When Cd2SeTe (R3m) (+1.5% biaxial strain in the (0001) plane) is calculated with HSEsol, the calculated band gap is 1.00 eV. When tetragonal calcium titanium trioxide perovskite (-3% [110] uniaxial strain, lateral dimensions fixed) is calculated with PBEsol, the hole mass (harmonic mean over directions) is 0.648 m_e. When GaBP2 (R3m) is calculated with PBEsol+D3(BJ), the elastic Debye temperature is 599.4 K. When CoCuBC (Amm2) is calculated with PET-OMat-S (machine-learned potential), the bulk modulus is 205 GPa.